Computed values

When 6-atom Pd cluster on the Cu(100) surface (lowest in energy among the heaped or upright isomers) is calculated with r2SCAN+rVV10, the d_min(Pd-Pd) in the cluster is 2.62 Å, the shortest interatomic distance to Cu in the surface is 2.46 Å, the net Bader charge of the cluster is -1.06 e, the μ_spin(cluster), Hirshfeld is 0.0 μB and the metal–support adhesion energy of the whole cluster, with the free cluster held in its adsorbed shape (positive if bound) is 13.67 eV.